{"compound": "β-N4Si3", "space_group": "P63/m", "system": "vacancy on the silicon sublattice next to a vacancy on the nitrogen sublattice, charge +1, spin 1, on the N site with 3 Si at a mean 1.73 Å, about C1 symmetry, nucleus: N with 2 Si at 1.71 to 1.72 Å, 3.02 Å from the atom with the most spin", "method": "HSE06", "¹⁴N HFC principal value Aii (lowest in magnitude) [MHz]": -0.36, "intermediate-magnitude principal value of the ¹⁴N hyperfine tensor [MHz]": -0.87, "largest-magnitude principal value of the ¹⁴N hyperfine tensor [MHz]": 54.6, "core polarisation term of the ¹⁴N isotropic HFCC [MHz]": -18.3}